{"formula": "reaction Ni(acac)2* → Ni(acac)* + acac* on Al/Ni-terminated NiAl(110) precovered with 12.2 Al per nm²", "case": "1.64 nm² cell, acac: acetylacetonate", "xc": "harmonic transition-state theory on rev-vdW-DF2", "remark": "this method missed its lab check on clean surfaces' barriers; the barrier may be far too high, as the path may not begin at the reactant's lowest pose; the saddle has no imaginary mode on a rigid slab; the saddle is mainly another motion than the bond's breaking; may be too fast, as any rise to the separated fragments isn't counted", "log10 of the probability of reaction per surface impingement from the gas at 300 °C": 0.0}